Q: What does r²SCAN give for a Si dangling bond (backed by three O) near the interface of SiO2 on Si0.75Ge0.25(001) strained to Si (3.6 Å into the amorphous SiO2 from interface 2, total charge 0, reaction: Si• + H2O → Si-OH + H) (remark: one path at one site in one model; the bonds that change differ from those named; the released atom ends up bonded, not free; not checked against measurements)?
A: The relative energy of the final state (zero: separated neutral dangling bond and H2O gas molecule) is -1.86 eV.